Q: What does DFT (r2SCAN) give for an O atom (bonded to 1 In, 1 Ga and 1 Zn; 3.00 Å from the defect) at an O vacancy (charge +2; the missing O was bonded to 1 Ga and 3 Zn; nearest metals Ga at 1.8 Å, Zn at 2.0 Å, Zn at 2.3 Å, Zn at 2.5 Å and Ga at 2.9 Å) in amorphous indium gallium zinc oxide with an atomic ratio of In:Ga:Zn = 1:1:4 (remark: such values missed their lab check; a learned potential made the glass)?
A: The NQCC C_Q for ¹⁷O is 3.73 MHz and the η (EFG) is 0.78.

Q: What does DFT (r2SCAN) give for an O atom (bonded to 3 In at 2.08 to 2.15 Å) in amorphous In-Zn mixed oxide with a molar In-to-Zn ratio of 1:1 (no defects, quench #6) (remark: such values missed their lab check; a learned potential made the glass)?
A: The NQCC C_Q for ¹⁷O is 5.37 MHz and the η (EFG) is 0.33.

Task: estimate the LAK on r2SCAN geometries result for an O atom (bonded to 4 Zn; to 1 In and 2 Zn without the defect; 2.80 Å from the defect) at interstitial H (charge -1; as a hydroxyl; nearest metals Zn at 2.2 Å, Zn at 2.4 Å, Zn at 2.5 Å, In at 2.7 Å and In at 2.7 Å) in amorphous In-Zn mixed oxide with a molar In-to-Zn ratio of 1:2 (remark: such values missed their lab check; a learned potential made the glass; metals trap two of the electrons, and in HSE06 such forms are almost never as stable as charge +1; includes a lasting rearrangement of the glass).
Answer: NQCC C_Q for ¹⁷O 2.44 MHz

Task: estimate the HSE06 on r2SCAN geometries result for an O atom (neighbours Ga at 1.87 Å (which has 4 O), In at 2.10 Å (5 O), In at 2.21 Å (6 O); 2.52 Å from the defect) at an O vacancy with one H 2.8 Å away (charge -1; as H on metal; the missing O was bonded to 2 In, 1 Ga and 1 Zn; the metals nearest to the vacant site are In at 1.5 Å, In at 2.1 Å, Zn at 2.2 Å, Ga at 2.2 Å and Ga at 3.4 Å) in amorphous indium gallium zinc oxide with an atomic ratio of In:Ga:Zn = 3:1:2 (remark: such values missed their lab check; a learned potential made the glass; metals trap two of the electrons, and in HSE06 such forms are almost never as stable as charge +1).
Answer: NQCC C_Q for ¹⁷O 5.06 MHz and η (EFG) 0.46

Q: What does LAK on r2SCAN geometries give for an O atom (bonded to 1 Ga and 3 Zn; 3.71 Å from the defect) at interstitial H (charge -1; as a hydroxyl; nearest metals Ga at 2.4 Å, Zn at 2.4 Å, Zn at 2.5 Å, Zn at 2.6 Å and Zn at 2.7 Å) in amorphous Ga-Zn mixed oxide with a molar Ga-to-Zn ratio of 1:2 (remark: such values missed their lab check; a learned potential made the glass; metals trap two of the electrons, and in HSE06 such forms are almost never as stable as charge +1)?
A: The NQCC C_Q for ¹⁷O is -1.65 MHz.

Task: estimate the HSE06 on r2SCAN geometries result for an O atom (bonded to 3 In and 1 Zn; 2.53 Å from the defect) at an O vacancy with one H 3.4 Å away (charge -1; as H on metal; the missing O was bonded to 3 In and 1 Ga; the metals nearest to the vacant site are Ga at 1.5 Å, Zn at 1.9 Å, Ga at 2.2 Å, Zn at 3.2 Å and Ga at 3.3 Å) in amorphous InGaZnO4 (remark: such values missed their lab check; a learned potential made the glass; metals trap two of the electrons, and in HSE06 such forms are almost never as stable as charge +1).
Answer: NQCC C_Q for ¹⁷O 3.21 MHz

Q: What does LAK on r2SCAN geometries give for an O atom (bonded to 2 In and 1 Zn; to 2 In and 2 Zn without the defect; 2.23 Å from the defect) at an O vacancy holding two H (charge +2; as one H on metal and a hydroxyl; the missing O was bonded to 1 In and 2 Zn; nearest metals Zn at 1.9 Å, Zn at 2.0 Å, In at 2.2 Å, Zn at 2.7 Å and Zn at 3.1 Å) in amorphous indium gallium zinc oxide with an atomic ratio of In:Ga:Zn = 5:1:6 (remark: such values missed their lab check; a learned potential made the glass; the sign means little, as η is near 1)?
A: The NQCC C_Q for ¹⁷O is -3.96 MHz.

Task: estimate the DFT (r2SCAN) result for an O atom (bonded to 3 Ga and 1 Zn; to 2 Ga and 1 Zn without the defect; 3.80 Å from the defect) at an O vacancy holding two H (charge 0; as two H on metals; the missing O was bonded to 2 Ga and 1 Zn; nearest metals Ga at 2.0 Å, Zn at 2.0 Å, Ga at 2.3 Å, Ga at 3.2 Å and Ga at 3.2 Å) in amorphous Ga-Zn mixed oxide with a molar Ga-to-Zn ratio of 2:1 (remark: such values missed their lab check; a learned potential made the glass).
Answer: NQCC C_Q for ¹⁷O 2.10 MHz and η (EFG) 0.68

Task: estimate the LAK on r2SCAN geometries result for an O atom (bonded to 4 Zn; 3.78 Å from the defect) at an O vacancy (charge 0; the missing O was bonded to 1 In and 3 Zn; nearest metals Zn at 1.6 Å, Zn at 2.1 Å, Zn at 2.3 Å, In at 2.6 Å and Zn at 3.3 Å) in amorphous In-Zn oxide (In:Zn = 1:5) (remark: such values missed their lab check; a learned potential made the glass).
Answer: NQCC C_Q for ¹⁷O 1.26 MHz

Q: What does DFT (r2SCAN) give for an O atom (bonded to 1 Ga and 2 Zn; 3.15 Å from the defect) at an O vacancy (charge 0; the missing O was bonded to 3 Ga; nearest metals Ga at 1.6 Å, Ga at 1.7 Å, Ga at 2.4 Å, Zn at 3.0 Å and Zn at 3.4 Å) in amorphous Ga-Zn mixed oxide with a molar Ga-to-Zn ratio of 1:1 (remark: such values missed their lab check; a learned potential made the glass)?
A: The NQCC C_Q for ¹⁷O is 4.89 MHz and the η (EFG) is 0.43.

Task: estimate the HSE06 on r2SCAN geometries result for an O atom (bonded to 3 In and 1 Zn at 2.04 to 2.32 Å) in amorphous indium gallium zinc oxide with an atomic ratio of In:Ga:Zn = 2:1:3 (no defects, quench #7) (remark: such values missed their lab check; a learned potential made the glass).
Answer: NQCC C_Q for ¹⁷O 3.80 MHz

Q: What does HSE06 on r2SCAN geometries give for an O atom (bonded to 4 In; 3.03 Å from the defect) at an O vacancy holding one H (charge +1; as H on metal; the missing O was bonded to 3 In; nearest metals In at 2.0 Å, In at 2.3 Å, In at 2.3 Å, Zn at 3.0 Å and In at 3.4 Å) in amorphous In-Zn oxide (In:Zn = 5:1) (remark: such values missed their lab check; a learned potential made the glass)?
A: The NQCC C_Q for ¹⁷O is -2.28 MHz.

Task: estimate the DFT (r2SCAN) result for an O atom (bonded to 1 In, 1 Ga and 2 Zn at 1.88 to 2.42 Å) in amorphous indium gallium zinc oxide with an atomic ratio of In:Ga:Zn = 1:4:1 (no defects, quench #3) (remark: such values missed their lab check; a learned potential made the glass).
Answer: NQCC C_Q for ¹⁷O 4.64 MHz and η (EFG) 0.33

Task: estimate the DFT (r2SCAN) result for an O atom (of a hydroxyl; neighbours Ga at 1.92 Å (which has 5 O), Ga at 1.96 Å (3 O); H at 0.976 Å; 0.98 Å from the defect) at interstitial H (charge -1; as a hydroxyl; nearest metals Ga at 2.4 Å, Ga at 2.5 Å, Ga at 2.7 Å, Ga at 2.9 Å and Ga at 3.2 Å) in amorphous Ga2O3 (remark: such values missed their lab check; a learned potential made the glass; metals trap two of the electrons; includes a lasting rearrangement of the glass; the sign means little, as η is near 1).
Answer: NQCC C_Q for ¹⁷O 6.32 MHz and η (EFG) 0.84

Task: estimate the DFT (r2SCAN) result for an O atom (bonded to 4 In; 3.50 Å from the defect) at an O vacancy holding one H (charge -1; as H on metal; the missing O was bonded to 2 In and 1 Zn; nearest metals In at 1.4 Å, In at 2.0 Å, Zn at 3.1 Å, Zn at 3.2 Å and In at 3.7 Å) in amorphous In-Zn mixed oxide with a molar In-to-Zn ratio of 2:1 (remark: such values missed their lab check; a learned potential made the glass; metals trap two of the electrons, and in HSE06 such forms are almost never as stable as charge +1; includes a lasting rearrangement of the glass).
Answer: NQCC C_Q for ¹⁷O 0.92 MHz and η (EFG) 0.17

Q: What does DFT (r2SCAN) give for an O atom (bonded to 3 In; 2.63 Å from the defect) at an O vacancy holding one H (charge -1; as H on metal; the missing O was bonded to 1 In and 2 Ga; nearest metals Ga at 1.6 Å, In at 1.7 Å, Ga at 2.1 Å, In at 3.5 Å and In at 3.6 Å) in amorphous indium gallium zinc oxide with an atomic ratio of In:Ga:Zn = 4:1:1 (remark: such values missed their lab check; a learned potential made the glass; it may ionize in a larger cell; metals trap two of the electrons, and in HSE06 such forms are almost never as stable as charge +1)?
A: The NQCC C_Q for ¹⁷O is 4.77 MHz and the η (EFG) is 0.40.

Q: What does HSE06 on r2SCAN geometries give for an O atom (bonded to 1 Ga and 3 Zn at 1.91 to 2.07 Å) in amorphous In-Ga-Zn oxide (In:Ga:Zn = 1:3:6) (defect-free, quenched sample 5) (remark: such values missed their lab check; a learned potential made the glass)?
A: The NQCC C_Q for ¹⁷O is -2.04 MHz.

Q: What does HSE06 on r2SCAN geometries give for an O atom (bonded to 4 In; to 3 In without the defect; 3.84 Å from the defect) at interstitial H (charge -1; as a hydroxyl; nearest metals Zn at 2.3 Å, In at 2.4 Å, In at 2.5 Å, In at 3.0 Å and In at 3.2 Å) in amorphous In-Ga-Zn oxide (In:Ga:Zn = 3:1:1) (remark: such values missed their lab check; a learned potential made the glass; it may ionize in a larger cell; metals trap two of the electrons, and in HSE06 such forms are almost never as stable as charge +1)?
A: The NQCC C_Q for ¹⁷O is 3.07 MHz.

Q: What does LAK on r2SCAN geometries give for an O atom (bonded to 3 In; 3.53 Å from the defect) at an O vacancy (charge 0; the missing O was bonded to 2 In, 1 Ga and 1 Zn; nearest metals Zn at 1.5 Å, Ga at 1.6 Å, In at 2.7 Å, In at 2.7 Å and Zn at 3.2 Å) in amorphous indium gallium zinc oxide with an atomic ratio of In:Ga:Zn = 2:1:2 (remark: such values missed their lab check; a learned potential made the glass)?
A: The NQCC C_Q for ¹⁷O is 3.57 MHz.

Task: estimate the DFT (r2SCAN) result for an O atom (bonded to 1 In and 2 Ga; 1.86 Å from the defect) at interstitial H (charge +1; as a hydroxyl; nearest metals Ga at 2.4 Å, Ga at 2.6 Å, Ga at 2.7 Å, In at 2.8 Å and In at 2.9 Å) in amorphous In-Ga mixed oxide with a molar In-to-Ga ratio of 1:5 (remark: such values missed their lab check; a learned potential made the glass).
Answer: NQCC C_Q for ¹⁷O -4.73 MHz and η (EFG) 0.62

Q: What does HSE06 on r2SCAN geometries give for an O atom (bonded to 1 In and 2 Ga; to 2 In and 1 Ga without the defect; 2.49 Å from the defect) at an O vacancy (charge +2; the missing O was bonded to 3 Ga; nearest metals Ga at 2.2 Å, Ga at 2.6 Å, Ga at 2.6 Å, Ga at 3.1 Å and Ga at 3.2 Å) in amorphous In-Ga mixed oxide with a molar In-to-Ga ratio of 1:2 (remark: such values missed their lab check; a learned potential made the glass; includes a lasting rearrangement of the glass)?
A: The NQCC C_Q for ¹⁷O is 6.40 MHz.

Q: What does LAK on r2SCAN geometries give for an O atom (bonded to 3 Ga; 3.08 Å from the defect) at an O vacancy holding one H (charge -1; as H on metal; the missing O was bonded to 3 Ga; nearest metals Ga at 1.8 Å, Ga at 1.8 Å, Ga at 1.9 Å, Zn at 3.6 Å and Ga at 3.6 Å) in amorphous Ga-Zn mixed oxide with a molar Ga-to-Zn ratio of 5:1 (remark: such values missed their lab check; a learned potential made the glass; metals trap two of the electrons)?
A: The NQCC C_Q for ¹⁷O is 5.07 MHz.

Q: What does HSE06 on r2SCAN geometries give for an O atom (bonded to 1 In, 1 Ga and 1 Zn at 1.84 to 2.14 Å) in amorphous In-Ga-Zn oxide (In:Ga:Zn = 1:2:1) (defect-free, quenched sample 7) (remark: such values missed their lab check; a learned potential made the glass)?
A: The NQCC C_Q for ¹⁷O is 4.84 MHz.

Q: What does DFT (r2SCAN) give for an O atom (neighbours In at 2.07 Å (which has 6 O), In at 2.14 Å (6 O), In at 2.15 Å (5 O), In at 2.61 Å (7 O); 2.58 Å from the defect) at interstitial H (charge -1; as H on metal; nearest metals In at 1.9 Å, In at 1.9 Å, In at 2.4 Å, In at 3.1 Å and In at 3.2 Å) in amorphous In-Ga mixed oxide with a molar In-to-Ga ratio of 3:1 (remark: such values missed their lab check; a learned potential made the glass; usually not the lowest form at this charge)?
A: The NQCC C_Q for ¹⁷O is 1.93 MHz and the η (EFG) is 0.36.

Task: estimate the LAK on r2SCAN geometries result for an O atom (bonded to 1 In and 2 Ga; 3.41 Å from the defect) at interstitial H (charge +1; as a hydroxyl; nearest metals In at 2.6 Å, Ga at 2.6 Å, In at 2.7 Å, In at 2.8 Å and In at 3.5 Å) in amorphous In-Ga oxide (In:Ga = 2:1) (remark: such values missed their lab check; a learned potential made the glass).
Answer: NQCC C_Q for ¹⁷O 4.34 MHz

Task: estimate the DFT (r2SCAN) result for an O atom (bonded to 1 In and 2 Ga; 2.97 Å from the defect) at interstitial H (charge -1; as a hydroxyl; nearest metals Ga at 2.5 Å, In at 2.7 Å, In at 2.9 Å, In at 2.9 Å and In at 3.0 Å) in amorphous indium gallium zinc oxide with an atomic ratio of In:Ga:Zn = 3:2:1 (remark: such values missed their lab check; a learned potential made the glass; it may ionize in a larger cell; metals trap two of the electrons, and in HSE06 such forms are almost never as stable as charge +1; includes a lasting rearrangement of the glass).
Answer: NQCC C_Q for ¹⁷O 4.07 MHz and η (EFG) 0.66

Task: estimate the LAK on r2SCAN geometries result for an O atom (bonded to 3 In and 1 Ga; 3.58 Å from the defect) at interstitial H (charge +1; as a hydroxyl; nearest metals Ga at 2.4 Å, Ga at 2.5 Å, Ga at 2.5 Å, Ga at 2.6 Å and In at 3.2 Å) in amorphous In-Ga mixed oxide with a molar In-to-Ga ratio of 1:1 (remark: such values missed their lab check; a learned potential made the glass).
Answer: NQCC C_Q for ¹⁷O 4.10 MHz

Q: What does DFT (r2SCAN) give for an O atom (bonded to 4 In; 2.95 Å from the defect) at an O vacancy holding two H (charge +2; as one H on metal and a hydroxyl; the missing O was bonded to 1 In and 2 Ga; nearest metals Ga at 1.9 Å, In at 1.9 Å, Ga at 3.1 Å, Ga at 3.2 Å and Ga at 3.6 Å) in amorphous indium gallium zinc oxide with an atomic ratio of In:Ga:Zn = 2:3:1 (remark: such values missed their lab check; a learned potential made the glass; includes a lasting rearrangement of the glass)?
A: The NQCC C_Q for ¹⁷O is 1.82 MHz and the η (EFG) is 0.49.

Q: What does DFT (r2SCAN) give for an O atom (bonded to 4 In at 2.08 to 2.21 Å) in amorphous In2O3 (no defects, quench #7) (remark: such values missed their lab check; a learned potential made the glass)?
A: The NQCC C_Q for ¹⁷O is -2.15 MHz and the η (EFG) is 0.81.